Calculated properties

With transition-state theory on HSE06-D3(BJ)//r2SCAN+rVV10, we obtain for the etch step (*NH)2(*O)SiF + H(g) → (*NH)2SiHF + *O• (H• breaking the Si-O back bond, from the Si side; NH in place of two of the site's O neighbours) on hydroxylated α-cristobalite SiO2(101) (4.9 OH/nm², single silanols) (lateral cell size: 1.63 nm²) (remark: this method missed its lab check on barriers; a lower path may exist; semilocal DFT tends to lower or remove radicals' barriers; the saddle may be that of another motion) a log10 of the reaction rate per free site in s⁻¹ from the gas phase at 1 Torr and 25 °C of -34.5, a log10 of the reaction rate per free site in s⁻¹ from the gas phase at 1 Torr and 250 °C of -17.5 and a log10 of the reaction rate per free site in s⁻¹ from the gas phase at 1 Torr and 600 °C of -8.6. Calculations on the etch step (*Ge)(*GeH)2Ge• + CHF3(g) → (*Ge)(*GeH)2GeF + CHF2(g) (the dangling bond taking F from CHF3) on Ge(110) with a monolayer of H (one on each outermost Ge atom) (lateral cell size: 1.36 nm²) with transition-state theory on RPBE//r2SCAN+rVV10 (remark: r2SCAN+rVV10 missed its lab check on barriers; semilocal DFT tends to lower or remove radicals' barriers) yield a log10 of the reaction rate per free site in s⁻¹ from the gas phase at 1 Torr and 25 °C of -20.4, a log10 of the reaction rate per free site in s⁻¹ from the gas phase at 1 Torr and 250 °C of -10.3 and a log10 of the reaction rate per free site in s⁻¹ from the gas phase at 1 Torr and 600 °C of -4.6. With transition-state theory on HSE06-D3(BJ)//r2SCAN+rVV10 with a ωB97M-V cluster correction, we obtain for the reaction CH3(g) + H* → CH4(g) (abstraction by a radical) at a surface Si atom on H-terminated Si(001)-(2×1) (computational cell spanning 2.36 nm^2) (remark: r2SCAN+rVV10 missed its lab check on barriers) a log10 of the reaction rate per free site (s⁻¹) from the gas phase at 1 Torr and 400 °C of 3.7, a log10 of the reaction rate per free site (s⁻¹) from the gas phase at 1 Torr and 600 °C of 4.0, a log10 of the reaction rate per free site (s⁻¹) from the gas phase at 1 Torr and 800 °C of 4.2 and a log10 of the reaction rate per free site (s⁻¹) from the gas phase at 1 Torr and 1000 °C of 4.4. Calculations on the reaction Cr(CO)6 → Cr(CO)5* + CO (neutral ligand's displacement) on β-Si3N4(0001) terminated with 6.0 NH2 and 6.0 NH groups per nm² (1.50 nm² simulation cell) with transition-state theory on rev-vdW-DF2//r2SCAN+rVV10 (remark: not checked against measurements) yield a log10 of the reaction rate per free site in s⁻¹ from the gas at 1 Torr and 100 °C of -15.7, a log10 of the reaction rate per free site in s⁻¹ from the gas at 1 Torr and 200 °C of -12.0, a log10 of the reaction rate per free site in s⁻¹ from the gas at 1 Torr and 300 °C of -9.6, a log10 of the reaction rate per free site in s⁻¹ from the gas at 1 Torr and 400 °C of -7.8, a log10 of the rate constant in s⁻¹ from the adsorbed state at 100 °C of -7.9 and a log10 of the rate constant in s⁻¹ from the adsorbed state at 200 °C of -3.5. Calculations on the etch step (*Ge)2(*SiH)Ge• + HCl(g) → (*Ge)2(*SiH)GeCl + H(g) (the dangling bond taking Cl from HCl) on Si0.5Ge0.5(100)-(2×1), with one H on each dimer atom (1.22 nm² cell) with transition-state theory on HSE06-D3(BJ)//r2SCAN+rVV10 with a CCSD(T) cluster correction (remark: this method missed its lab check on barriers; one random arrangement of the alloy; semilocal DFT tends to lower or remove radicals' barriers) yield a log10 of the reaction rate per free site in s⁻¹ from the gas phase at 1 Torr and 25 °C of -12.5, a log10 of the reaction rate per free site in s⁻¹ from the gas phase at 1 Torr and 250 °C of -5.2, a log10 of the reaction rate per free site in s⁻¹ from the gas phase at 1 Torr and 600 °C of -1.2, a log10 of the rate constant in s⁻¹ for reaction from the adsorbed state at 25 °C of -6.1 and a log10 of the rate constant in s⁻¹ for reaction from the adsorbed state at 250 °C of 2.3.